Compound, Symmetry, Method, Result
C15 TaV2, Fd-3m, PBEsol, ρ(300 K) 80 μΩ-cm
NbIrPb, F-43m, "PET-OMAD, quasi-harmonic to first order (on a structure that the potential relaxed and DFT didn't)", "mean linear thermal expansivity at 300 K calculated with a machine-learned force field (MLFF) 7.4 ppm/K; MLIP-predicted mean CLTE, 300 K to 1000 K 7.6 ppm/K; thermodynamic Grüneisen parameter at 300 K computed with a machine-learned interatomic potential 1.89; linear thermal expansion coefficient along the a axis at 300 K from a machine-learning potential 7.4 ppm/K; b-axis CTE at 300 K (ML potential) 7.4 ppm/K; coefficient of linear thermal expansion parallel to c at 300 K (machine learning force field) 7.4 ppm/K"